{"formula": "SrPd5As3", "sg": "Cmcm", "xc": "DFT-r2SCAN", "heat of formation [eV per atom]": -0.64}
{"formula": "MgWTe3O12", "sg": "P2", "xc": "DFT-r2SCAN", "heat of formation [eV per atom]": -1.46}
{"formula": "cubic CrF₆NaTl₂", "sg": "Fm3̄m", "xc": "r²SCAN+U", "heat of formation [eV per atom]": -2.68}
{"formula": "orthorhombic BiO₈OsY₂", "sg": "Cmmm", "xc": "DFT-r2SCAN", "heat of formation [eV per atom]": -2.23}
{"formula": "trigonal BaO₈P₂Sb", "sg": "P3̄", "xc": "DFT-r2SCAN", "heat of formation [eV per atom]": -2.37}
{"formula": "Rb3Cu2CoF9", "sg": "Cm", "xc": "r²SCAN+U", "heat of formation [eV per atom]": -2.47}
{"formula": "triclinic AuCl₂Se₆", "sg": "P1̄", "xc": "r²SCAN+rVV10", "heat of formation [eV per atom]": -0.14}
{"formula": "monoclinic Ge₃La₃Pt₈", "sg": "C2/m", "xc": "DFT-r2SCAN", "heat of formation [eV per atom]": -1.00}